Calculated properties

Q: What does PBEsol give for an arsenic substitutional on germanium (AsGe) in Sc4Ru7Ge6 (Im-3m) (1 out of 12)?
A: The near-Fermi-level density of states (DOS, window half-width ≈ 0.4 eV) is 0.728 states/eV per atom.